Computed values

Within r2SCAN+rVV10, CdPb3S3Se [R3m, rhombohedral] is found to have a directional harmonic mean hole mass ⟨1/m_h*⟩⁻¹ of 0.691 m₀.
KRbLaYTe3S [Pm, monoclinic] was studied in PBEsol, where its directional harmonic mean hole mass ⟨1/m_h*⟩⁻¹ equals 0.443 m₀, its VRH shear modulus G equals 16.82 GPa, its Hill-averaged Young's modulus equals 42.37 GPa, its highest Gamma-point phonon wavenumber of the calculated cell equals 208.0 cm⁻¹, its mixing energy relative to KRbLaYTe4 and KRbLaYS4 in the P2/m structure equals 10.34 meV atom⁻¹ and its ν_H equals 0.260.
Y5ScN6 [C2/m, monoclinic] was studied in r2SCAN, where its directional harmonic mean hole mass ⟨1/m_h*⟩⁻¹ equals 0.384 m₀.
Within PBEsol, Al4As3Sb [P-4m2, tetragonal] is found to have a directional harmonic mean hole mass ⟨1/m_h*⟩⁻¹ of 0.221 m₀, a VRH shear modulus G of 36.09 GPa, a Hill-averaged Young's modulus of 91.73 GPa, an elastic tensor component C11 of 122.4 GPa and an elastic tensor component C12 of 28.00 GPa.
Within mBEEF, Na3Ca3P2Sb [P-62m, hexagonal] is found to have a directional harmonic mean hole mass ⟨1/m_h*⟩⁻¹ of 0.473 m₀.
Within r2SCAN+SOC, Sr4SeTe3 [Cmmm, orthorhombic] is found to have a directional harmonic mean hole mass ⟨1/m_h*⟩⁻¹ of 0.393 m₀.
KLiSn2Br6 [R3, rhombohedral] was studied in PBEsol, where its directional harmonic mean hole mass ⟨1/m_h*⟩⁻¹ equals 0.428 m₀, its elastic tensor component C11 equals 20.40 GPa, its elastic tensor component C12 equals 18.25 GPa, its elastic tensor component C13 equals 16.51 GPa and its elastic tensor component C33 equals 25.67 GPa.
Within r2SCAN+SOC, LiMgRhH6 [F-43m, cubic] is found to have a directional harmonic mean hole mass ⟨1/m_h*⟩⁻¹ of 0.635 m₀.
Cs4AuCuAs2 [C2/m, monoclinic] was studied in EV93, where its directional harmonic mean hole mass ⟨1/m_h*⟩⁻¹ equals 1.204 m₀.
Within rev-vdW-DF2, YAgS2 [P-421m, tetragonal] is found to have a directional harmonic mean hole mass ⟨1/m_h*⟩⁻¹ of 0.659 m₀.
Within r2SCAN, Ba2YAu5S6 [C2/m, monoclinic] (remark: doubtful) is found to have a directional harmonic mean hole mass ⟨1/m_h*⟩⁻¹ of 0.557 m₀.
HgZn2Te3 [P3m1, trigonal] was studied in PBEsol (remark: doubtful: the gap is so narrow that the bands may be inverted), where its directional harmonic mean hole mass ⟨1/m_h*⟩⁻¹ equals 0.070 m₀.
Within rev-vdW-DF2, NaHfZrN3 [C2/m, monoclinic] (remark: doubtful) is found to have a directional harmonic mean hole mass ⟨1/m_h*⟩⁻¹ of 0.481 m₀.
Within HISS, K4Ca2Cd2Bi3Sb [Fmm2, orthorhombic] (remark: doubtful) is found to have a directional harmonic mean hole mass ⟨1/m_h*⟩⁻¹ of 0.270 m₀.
TiIrZnAl [F-43m, cubic] was studied in LDA (remark: doubtful: the gap is so narrow that the bands may be inverted), where its directional harmonic mean hole mass ⟨1/m_h*⟩⁻¹ equals 0.642 m₀.
AuBO2 [Cc, monoclinic] was studied in mBJ, where its directional harmonic mean hole mass ⟨1/m_h*⟩⁻¹ equals 0.762 m₀.
Within PBEsol, Rb2P2SO5 [Imm2, orthorhombic] is found to have a directional harmonic mean hole mass ⟨1/m_h*⟩⁻¹ of 1.901 m₀.
Au2TiF6 [P-31m, trigonal] was studied in r2SCAN (remark: doubtful), where its directional harmonic mean hole mass ⟨1/m_h*⟩⁻¹ equals 2.813 m₀.
Hf2PtNiGe2 [R3m, rhombohedral] was studied in LDA, where its directional harmonic mean hole mass ⟨1/m_h*⟩⁻¹ equals 0.586 m₀.
Within PBEsol, RbK5P2 [P3m1, trigonal] (remark: doubtful: the gap is so narrow that the bands may be inverted) is found to have a directional harmonic mean hole mass ⟨1/m_h*⟩⁻¹ of 1.572 m₀.
Within r2SCAN+D3(BJ), BaSe3 [Aea2] is found to have a directional harmonic mean hole mass ⟨1/m_h*⟩⁻¹ of 0.675 m₀.
Within optB86b-vdW, ZrPtS3Se [Cm, monoclinic] (remark: doubtful: the gap is so narrow that the bands may be inverted) is found to have a directional harmonic mean hole mass ⟨1/m_h*⟩⁻¹ of 0.469 m₀.
MgZn2In2O6 [R3m] was studied in LDA, where its directional harmonic mean hole mass ⟨1/m_h*⟩⁻¹ equals 1.464 m₀.
Within rVV10, Se4I4Br3Cl [P1] (remark: doubtful) is found to have a directional harmonic mean hole mass ⟨1/m_h*⟩⁻¹ of 0.798 m₀.
Within AM05, MnSnF6 [Fm-3m] (remark: not the ground state; doubtful) is found to have a directional harmonic mean hole mass ⟨1/m_h*⟩⁻¹ of 1.834 m₀.
AgGa4AlS8 [P-42m, tetragonal] was studied in r2SCAN+SOC, where its directional harmonic mean hole mass ⟨1/m_h*⟩⁻¹ equals 1.301 m₀.
Within r2SCAN+rVV10, NaNCO [R3m, rhombohedral] is found to have a directional harmonic mean hole mass ⟨1/m_h*⟩⁻¹ of 2.204 m₀.
In2SeS [P2/m, monoclinic] was studied in r2SCAN+D3(BJ), where its directional harmonic mean hole mass ⟨1/m_h*⟩⁻¹ equals 0.274 m₀, its highest Gamma-point phonon wavenumber of the calculated cell equals 295.2 cm⁻¹ and its mixing energy relative to InS and InSe in the R-3m structure equals 2.668 meV atom⁻¹.
Within r2SCAN+D3(BJ), KNbSe3 [R-3, rhombohedral] (remark: doubtful) is found to have a directional harmonic mean hole mass ⟨1/m_h*⟩⁻¹ of 0.527 m₀.
Within r2SCAN, Cs2Sr2SbAs [P4mm, tetragonal] is found to have a directional harmonic mean hole mass ⟨1/m_h*⟩⁻¹ of 1.183 m₀.
SnPtS4 [P3m1] (1 + 1 superlattice) was studied in LDA (VWN), where its directional harmonic mean hole mass ⟨1/m_h*⟩⁻¹ equals 1.186 m₀.
Mg2AuGaSe4 [I-42m, tetragonal] was studied in AM05, where its directional harmonic mean hole mass ⟨1/m_h*⟩⁻¹ equals 0.402 m₀.